Simulation summary

| Crystal | System | Method | Remark | Result |
|---|---|---|---|---|
| 2×1-reconstructed silicon (100) surface with each dimer capped by one OH and one H, every OH at the same end along the row | reaction O-H* + O-SiH(NMe2)2* → (O)2SiH(NMe2)* + HNMe2 (later ligand exchange; following O-H* + SiH(NMe2)3 → O-SiH(NMe2)2* + HNMe2; the grafted Si is bonded to one O of the surface), simulation cell of area 1.18 nm² | HSE06-D3(BJ)//r²SCAN+rVV10 with a CCSD(T) cluster correction | not checked against measurements; may be largely strain | reaction energy ΔE with the products at infinite separation 0.30 eV; reaction energy to the bound products, pre-desorption -0.03 eV; ΔE for desorption of the volatile product 0.33 eV |
| hydroxylated monoclinic-phase HfO₂(-111) at 2.3 terminal OH, 2.3 bridging OH and 2.3 H₂O per nm² | reaction O-H* + TiCl4 → O-TiCl3* + HCl (first ligand exchange), simulation cell of area 1.31 nm² | r²SCAN+rVV10 | not checked against measurements; other bonds change too | net energy change from isolated reactants to isolated products -1.29 eV; energy change on going from infinitely separated reactants to surface-bound products, before any desorb -1.80 eV; ΔE for desorption of the volatile product 0.51 eV |
| MoI₃* dissociation to MoI₂* + I* over the hexagonal MoSi₂(10-11) surface with Si termination | - | optB88-vdW//rev-vdW-DF2 | this method puts whole depositions too far uphill; the surface itself rearranges | reaction energy at infinite separation of the adsorbed species -0.37 eV |
| Ir(cyclo-C(CH₂)CHCHCHCH)* → Ir* + cyclo-C(CH₂)CHCHCHCH* on Ir(100) | - | rev-vdW-DF2 | this method puts whole depositions too far uphill; an adsorbate's ring lies on the surface, and has nearly left its metal | reaction energy at infinite separation of the adsorbed species 0.02 eV |
| Cu(111) clean surface | reaction OH* → O* + H* (ligand's decomposition on a metal; following H2O → OH* + H), surface supercell of 0.88 nm² | RPBE//r²SCAN+rVV10 | not checked against measurements | ΔrE 0.70 eV; reaction energy to the product at the most stable site found 0.62 eV |
| CH₂CH* → CH₂C* + H* on Si-terminated HfSi(210) (b < c < a) | - | RPBE//rev-vdW-DF2 | not checked against measurements | reaction energy at infinite separation of the adsorbed species 0.28 eV |
| bare tetragonal W2N(001), of the β-Mo2N type | etch step NF3(g) → 2 F (each on 1 W) + NF (on 1 W) (NF3 breaking its N-F bond), 1.46 nm² cell | RPBE//r²SCAN+rVV10 | not checked against measurements; its electronic state is in doubt; the surface is metastable, as it has a lower form | ΔE_rxn (separated reactants → product) -7.14 eV |
| TiN(111) with a full monolayer of NH in the next-layer N positions | reaction N-H* + TiI4 → N-TiI3* + HI (first ligand exchange), surface supercell of 0.93 nm² | rev-vdW-DF2//r²SCAN+rVV10 | not checked against measurements | E(separated products) − E(separated reactants) -0.42 eV; ΔE_rxn from the separated reactants to the separated products, at the most favourable site found -1.10 eV |
| Si₂H₆* → SiH₃SiH₂* + H* on Ru(0001) already carrying 11.8 × 10¹⁴ F adatoms/cm² | A = 1.02 nm² | optB88-vdW//rev-vdW-DF2 | not checked against measurements; it may split as it lands; an adsorbed state may be short-lived | reaction energy at infinite separation of the adsorbed species -0.03 eV |
| amorphous SnO2 | reaction Sn-O + HBr → Sn-Br + H-O of one molecule with one Sn-O bond, mean over 3 typical bonds | rev-vdW-DF2 on r²SCAN+rVV10 geometries | the same calculation in r2SCAN+rVV10 missed its lab check on reaction energies; a learned potential made the glass; the search is unsure in glasses with a metal; many such bonds gave no path; at some sites it includes a lasting rearrangement of the glass | reaction energy relative to the gas-phase molecule and the pristine glass (negative = exothermic) 2.60 eV |
| the reaction Al(N(CH3)2)(Me-amd)* → Al(N(CH3)2)* + Me-amd* on Al-terminated Ni2Al3(10-11) | Me-amd: N,N'-dimethylacetamidinate | r²SCAN+rVV10//rev-vdW-DF2 | this method puts whole depositions too far uphill | reaction energy at infinite separation of the adsorbed species -0.27 eV |
| CHCCC* dissociation into CCCC* + H* on ScSi(010) (Sc/Si termination, c < a < b setting) | - | RPBE//rev-vdW-DF2 | not checked against measurements | reaction energy at infinite separation of the adsorbed species 0.02 eV |
| surface step NH₃* + F* ⟶ NH₂* + HF* on Mo₅Si₃(110) terminated by Si | - | RPBE//rev-vdW-DF2 | not checked against measurements | reaction energy at infinite separation of the adsorbed species 0.56 eV |
| (110) facet of MgF₂ | ligand transfer F* + AlCl(CH3)2 → CH3* + AlFCl(CH3), which hands CH3 to a top Mg atom (originally bonded to 5 F; already with 1 CH3 in place of as many F), cell area 1.58 nm² | r²SCAN+rVV10 | not checked against measurements; the ligand ends on another atom | energy of reaction between the separated reactants and the separated products 1.03 eV |
| the reaction CCCHCC* → CCHCC* + C* on Al/Ru-terminated RuAl(110) | - | rev-vdW-DF2 | not checked against measurements | reaction energy at infinite separation of the adsorbed species -0.23 eV |
| clean β-Ga₂O₃(010) | ligand transfer O* + TiF4 → O-TiF3* + F*, which hands F to a top Ga atom (originally bonded to 3 O), cell area 1.37 nm² | r²SCAN+rVV10 | not checked against measurements; includes a rearrangement of the surface; other bonds change too; the surface is metastable, as it has a lower form | reaction energy from the separated reactants to the product, at the best site found -3.97 eV |
| GaN(0001) with a 3:1 OH:H₂O termination of the top-layer Ga atoms | reaction O-H* + SiH3(NiPr2) → O-SiH3* + HNiPr2 (first ligand exchange), surface supercell of 1.05 nm² | RPBE//r²SCAN+rVV10 | not checked against measurements; other bonds change too; the polar slab has an unscreened field | E(separated products) − E(separated reactants) -0.35 eV; reaction energy excluding product desorption (separated reactants to adsorbed products) 0.12 eV; energy cost of desorbing the gaseous product from the surface -0.48 eV |
| Al(111) clean surface | reaction Cl* + AlMe2* → AlMe2Cl (ligand's removal by a reducing agent's fragment; following AlMe2Cl → AlMe2* + Cl*; the grafted Al is bonded to two Al of the surface), surface supercell of 1.10 nm² | r²SCAN+rVV10 | not checked against measurements | ΔE_rxn (separated products) 0.47 eV; reaction energy ΔE before by-product desorption, products adsorbed -0.45 eV; energy cost of desorbing the gaseous product from the surface 0.92 eV |
| dissociation of Si₃H₈* into SiH₃SiH₂* and SiH₃* on the Si-terminated CoSi₂(111) slab precovered by CH₂CHCH₂ at 6.3 per nm² | A = 1.12 nm² | rev-vdW-DF2 | not checked against measurements; the surface itself rearranges; the layer rearranges into a higher form than its reference, and a lower one may exist; the search may have missed a lower arrangement of the layer | reaction energy at infinite separation of the adsorbed species 1.39 eV |
| fragmentation of surface-bound AlH(CH₃)₂ into AlH(CH₃) and CH₃ adsorbates on Al-terminated Al₃Ta(110) after preadsorption of 5.7 × 10¹⁴ I atoms/cm² | A = 1.4 nm² | RPBE//rev-vdW-DF2 | this method puts whole depositions too far uphill; an adsorbed state may be short-lived; the layer rearranges into a higher form than its reference, and a lower one may exist | reaction energy at infinite separation of the adsorbed species 0.53 eV |
| hydrogen loss from adsorbed CH₃CHCH₂N(CH₃)CH₃ (CH₃CHCH₂N(CH₃)CH₃* → CH₃CHCHN(CH₃)CH₃* + H*) on the Ni/Si-terminated NiSi(010) slab with bulk axes b < a < c | - | r²SCAN+rVV10//rev-vdW-DF2 | not checked against measurements | reaction energy at infinite separation of the adsorbed species 0.12 eV |
| Ge(111) with every top Ge atom bearing a single Br | etch step (*Ge)3GeBr + NH3(g) → (*Ge)3Ge(NH2) + HBr(g) (NH3 replacing Br), cell area 1.25 nm² | r²SCAN+rVV10 | not checked against measurements; other bonds change too | energy of reaction between the separated reactants and the separated products 0.78 eV; E(adsorbed products) − E(separated reactants) 0.42 eV; desorption energy of the gaseous reaction product 0.35 eV |
| reaction HMe-amd* → Me-amd* + H* on Co(0001) | HMe-amd: N,N'-dimethylacetamidine, Me-amd: N,N'-dimethylacetamidinate | r²SCAN+rVV10//rev-vdW-DF2 | not checked against measurements | reaction energy at infinite separation of the adsorbed species -0.50 eV |
| (101) surface of α-cristobalite SiO₂ with 4.9 Q³ silanols per nm² | reaction O-Zr(NEtMe)3* + H2O + H2O → O-Zr(NEtMe)2(OH)* + HNEtMe + H2O (co-reactant's ligand exchange; following O-H* + Zr(NEtMe)4 → O-Zr(NEtMe)3* + HNEtMe; the grafted Zr is bonded to one O and one OH of the surface), simulation cell of area 1.63 nm² | rev-vdW-DF2//r²SCAN+rVV10 | not checked against measurements; other bonds change too | net energy change from isolated reactants to isolated products -1.51 eV; energy change on going from infinitely separated reactants to surface-bound products, before any desorb -2.04 eV; energy of desorption of both gaseous products 0.53 eV |
| decomposition of CH₃CH₂OH* to CH₂CH₂OH* + H* on the (110) surface of molybdenum precovered with ethylbenzene at 1.7 molecules per square nanometer | 1.75 nm² cell, PhEt: ethylbenzene | rev-vdW-DF2 | not checked against measurements; the search may have missed a lower arrangement of the layer | reaction energy at infinite separation of the adsorbed species -0.48 eV |
| cyclo[CCCHCHCH](ads) → CCHCHCHC(ads) on Pt(111) | - | rev-vdW-DF2 | not checked against measurements | reaction energy at infinite separation of the adsorbed species -1.36 eV |
| HfSiO₄ in the amorphous state | reaction Si-O + CH3OH → Si-OCH3 + H-O of one molecule with one Si-O bond, single site picked for low TS energy, d(Si–O) = 1.62 Å, attacked Si coordination 4 O, leaving O coordination 1 Si + 2 Hf, angles to the bond at that O = 93°, 171° | rev-vdW-DF2 on r²SCAN+rVV10 geometries | the same calculation in r2SCAN+rVV10 missed its lab check on reaction energies; a learned potential made the glass; other bonds change too; the search is unsure in glasses with a metal; the attacked bond doesn't fully break | reaction energy relative to the gas-phase molecule and the pristine glass (negative = exothermic) 0.05 eV |
| amorphous SiOₓ with x = 1.75 (modelled as Si40O70) | reaction Si-O + H2 → Si-H + H-O of one molecule with one Si-O bond, lowest found in a search over such bonds | r²SCAN on r²SCAN+rVV10 geometries | the same calculation in r2SCAN+rVV10 missed its lab check on reaction energies; the glass is a bond-switching model | reaction energy relative to the gas-phase molecule and the pristine glass (negative = exothermic) 0.49 eV |
| As₂Se₃ in the amorphous state | reaction Se-Se + HCl → Se-Cl + H-Se of one molecule with one Se-Se bond, single Se–Se bond (2.36 Å) chosen for a low TS energy, attacked Se with 1 Se and 1 As neighbours, leaving Se with 1 Se and 1 As neighbours at an angle of 99° to the bond | PBE0-D3(BJ) on r²SCAN+rVV10 geometries | the same calculation in r2SCAN+rVV10 missed its lab check on reaction energies; a learned potential made the glass | reaction energy relative to the gas-phase molecule and the pristine glass (negative = exothermic) 0.38 eV |
| Al(C₂H₅)F₂(ads) → AlF₂(ads) + C₂H₅(ads) on NiAl(100) with Al termination | - | optB88-vdW//rev-vdW-DF2 | this method puts whole depositions too far uphill | reaction energy at infinite separation of the adsorbed species 0.08 eV |
| Ti(0001) with 0.8 Cl per nm² on its terrace | etch step *TiCl3 + *Cl → TiCl4(g) (the Ti is an adatom, and takes Cl from the terrace), 1.19 nm² cell | rev-vdW-DF2//r²SCAN+rVV10 | not checked against measurements; its electronic state is in doubt; r2SCAN+rVV10's magnetism here may be an artefact | ΔE_rxn (to separated products) 5.56 eV; reaction energy with the product kept adsorbed in its lowest-energy geometry found 0.29 eV; desorption energy of the gas-phase product from its most stable adsorbed configuration found 5.26 eV |
| the reaction Al(CH3)2* → Al(CH3)* + CH3* on Al/Co-terminated CoAl(110) precovered with 14.3 Al per nm² | 0.91 nm² cell | RPBE//rev-vdW-DF2 | this method puts whole depositions too far uphill; an adsorbed state may be short-lived | reaction energy at infinite separation of the adsorbed species -1.33 eV |